## rhombohedral intermetallic Zr2RuCo in #166
hybrid DFT (HSE06) results
remark: not the ground state
formation energy per atom: -0.65 eV per atom

## monoclinic AsNb3P3Ta in #8
DFT (r2SCAN) results
shortest Ta nearest-neighbour distance: 2.533 angstrom
longest Ta–neighbour distance in the first coordination sphere: 2.609 angstrom

## monoclinic Al2As2Ga3N3 in #5, (001) biaxial strain, ε = +3%
AM05 results
theoretical Eg: 0.93 eV

## tetragonal Bi4CsK2RbSr4 in #107, (001) biaxial strain, ε = +1.6%
DFT (r2SCAN) results
(001) out-of-plane strain: -1.462 %

## orthorhombic intermetallic TaRh3Co3Al in #38, applied [001]–[010] shear of +0.75%
AM05 results
density of states within about 0.2 eV of the Fermi energy: 0.993 states/eV per atom

## rhombohedral cesium chloride CsCl3 in #166
PET-OMAD-S (machine-learned potential) results
c11: 12.41 GPa
c12: 8.19 GPa
c13: 3.44 GPa
c33: 15.05 GPa
c44: -0.40 GPa

## Cl6Cs2NaSc double perovskite in #225, (001) biaxial strain, ε = +1%
mBEEF results
remark: doubtful
hole effective mass (harmonic mean over directions): 2.048 m_e

## VCu3 in P63/mmc
mBEEF results
density of states within about 0.2 eV of the Fermi energy: 0.902 states/eV per atom
maximum atom-resolved spin moment: 2.371 Bohr magnetons